{"compound": "bare TiN(100) versus amorphous SiO2 with 4.1 OH per nm²", "system": "initial uptake of RuO4 after the inhibitor 1,3-dimethylimidazol-2-ylidene (100 Pa; a full layer wherever it stays), precursor at 10 Pa", "method": "transition-state theory on optB88-vdW//r2SCAN+rVV10 (no better than guessing on published processes)", "remark": "r2SCAN+rVV10 missed its lab check on sticking probabilities; first steps on ideal surfaces, not a film's selectivity; one patch of a glass that a learned potential made; the slab has a lower form; this approach missed its lab check on selectivity; uptake on SiO2 may be too high; uptake on TiN(100) is rough", "log10(rate on TiN(100) / rate on SiO2) at 150 °C": 9.3, "log10(rate on TiN(100) / rate on SiO2) at 250 °C": 8.2, "log10(rate on TiN(100) / rate on SiO2) at 350 °C": 7.5}